DFT results

r2SCAN meta-GGA predicts that RbCaSb (P4/nmm) has a crystallographic density D_x of 3.33 g/cm³, an energy relative to competing phases of -109 meV/atom and a cohesive energy (E_coh) of 2.79 eV atom⁻¹.
DFT (PBE) gives ZnRhCe (Pnma) a crystallographic density D_x of 8.74 g/cm³, an energy relative to competing phases of 6 meV/atom, a cohesive energy (E_coh) of 4.39 eV atom⁻¹ and a density of states at the Fermi level of 1.41 per eV per atom.
r2SCAN+rVV10 predicts that In2K3Br5 (I4/mmm) has a crystallographic density D_x of 3.54 g/cm³, an energy relative to competing phases of 28 meV/atom and a cohesive energy (E_coh) of 3.00 eV atom⁻¹.
r2SCAN meta-GGA predicts that Fe4MgAs2 (P4_2/mnm) has a crystallographic density D_x of 6.35 g/cm³, a cohesive energy (E_coh) of 3.81 eV atom⁻¹ and a density of states at the Fermi level of 0.434 per eV per atom.
r2SCAN meta-GGA gives Hf2SiTe2 (R-3m) a crystallographic density D_x of 8.18 g/cm³, an energy relative to competing phases of 109 meV/atom, a cohesive energy (E_coh) of 5.22 eV atom⁻¹ and a density of states at the Fermi level of 0.27 per eV per atom.
r2SCAN meta-GGA predicts that Al2NiY6 (Fm-3m) has a crystallographic density D_x of 4.31 g/cm³, an energy relative to competing phases of 182 meV/atom, a cohesive energy (E_coh) of 4.21 eV atom⁻¹ and a density of states at the Fermi level of 0.72 per eV per atom.
r2SCAN+rVV10 predicts that ZrNI (P2_1/m) has a crystallographic density D_x of 5.41 g/cm³, an energy relative to competing phases of 13 meV/atom and a cohesive energy (E_coh) of 5.73 eV atom⁻¹. Experimentally, ZrNI (FeOCl type, Pmmn) has a density of 5.31 g/cm³ (X-ray density, X-ray powder diffraction).
r2SCAN meta-GGA gives rock-salt NpO (Fm-3m) a crystallographic density D_x of 14.31 g/cm³, an energy relative to competing phases of 88 meV/atom, a cohesive energy (E_coh) of 6.35 eV atom⁻¹ and a density of states at the Fermi level of 0.28 per eV per atom.
r2SCAN meta-GGA gives Mn3ReB4 (Pm) a crystallographic density D_x of 9.13 g/cm³, a cohesive energy (E_coh) of 5.69 eV atom⁻¹ and a density of states at the Fermi level of 0.314 per eV per atom.
r2SCAN meta-GGA gives Ni2Y3 (Cmmm) a crystallographic density D_x of 5.57 g/cm³, an energy relative to competing phases of 32 meV/atom, a cohesive energy (E_coh) of 4.61 eV atom⁻¹ and a density of states at the Fermi level of 0.82 per eV per atom. As measured, Ni2Y3 (P41212) has a density of 5.52 g/cm³ (X-ray density, X-ray diffraction).
r2SCAN+U gives CrCoO4 (I-4) a crystallographic density D_x of 2.41 g/cm³. Experimentally, CrCoO4 (phase not stated) has a density of 4 g/cm³ (298 K).
PBE+U predicts that MnNiAc2O6 (Fm-3m) has a crystallographic density D_x of 8.86 g/cm³.
DFT (PBE) predicts that rock-salt LiBr (Fm-3m) has a crystallographic density D_x of 3.45 g/cm³, an energy relative to competing phases of 29 meV/atom and a cohesive energy (E_coh) of 3.04 eV atom⁻¹. As measured, it has a density of 3.46 g/cm³ (rock-salt) and a cohesive energy of 3.25 eV per atom (from formation heats).
r2SCAN+rVV10 predicts that NiLa6I10 (P-1) has a crystallographic density D_x of 5.12 g/cm³, an energy relative to competing phases of 33 meV/atom and a cohesive energy (E_coh) of 4.11 eV atom⁻¹.
r2SCAN+rVV10 gives NaHSO4 (Cc) a crystallographic density D_x of 2.41 g/cm³, an energy relative to competing phases of 9 meV/atom and a cohesive energy (E_coh) of 4.21 eV atom⁻¹. In the lab, NaHSO4 (P-1) shows a cohesive energy of 651.4 kcal/mol (standard atomization enthalpy). In the lab, NaHSO4 (triclinic, P-1) shows a density of 2.435 g/cm³.
r2SCAN+U gives RbScCrF6 (P4mm) a crystallographic density D_x of 3.35 g/cm³ and an energy relative to competing phases of 59 meV/atom.
r2SCAN+rVV10 gives Bi2Au3NaRb2 (R3m) a crystallographic density D_x of 8.26 g/cm³ and a cohesive energy (E_coh) of 2.77 eV atom⁻¹.
DFT (PBE) gives Gd2MnC2Br (Amm2) a crystallographic density D_x of 7.08 g/cm³, an energy relative to competing phases of 64 meV/atom, a cohesive energy (E_coh) of 5.37 eV atom⁻¹ and a density of states at the Fermi level of 0.40 per eV per atom.
r2SCAN+rVV10 gives La3SbSe3 (R3c) a crystallographic density D_x of 6.56 g/cm³, an energy relative to competing phases of 1 meV/atom and a cohesive energy (E_coh) of 5.49 eV atom⁻¹.
r2SCAN+rVV10 predicts that ThTl6I10 (P-1) has a crystallographic density D_x of 6.38 g/cm³ and a cohesive energy (E_coh) of 2.96 eV atom⁻¹.
r2SCAN+U predicts that Ni8Cs9O17 (Cm) has a crystallographic density D_x of 4.18 g/cm³ and an energy relative to competing phases of 17 meV/atom.
r2SCAN+rVV10 gives CrOF (Pca21) a crystallographic density D_x of 4.71 g/cm³, an energy relative to competing phases of 63 meV/atom and a cohesive energy (E_coh) of 5.21 eV atom⁻¹.
r2SCAN meta-GGA predicts that ZnCuO2 (C2/m) has a crystallographic density D_x of 6.67 g/cm³ and an energy relative to competing phases of 89 meV/atom.
DFT (PBE) gives LiPdPtAs (P4/nmm) a crystallographic density D_x of 10.82 g/cm³, an energy relative to competing phases of 80 meV/atom, a cohesive energy (E_coh) of 3.90 eV atom⁻¹ and a density of states at the Fermi level of 0.47 per eV per atom.